DFT results

ZB GaAs, point defect Sn_As, charge 0, spin 1/2, about C1 symmetry, nucleus: As with 4 Ga at 2.45 to 2.48 Å, 3.98 Å from the atom with the most spin / HSE (remark: probably depends on the cell's size; sensitive to the k-mesh; rough, as it's sensitive to the k-mesh; the sign means little, as η is near 1) / arsenic-75 quadrupolar coupling constant C_Q: -7.13 MHz / η_Q: 0.99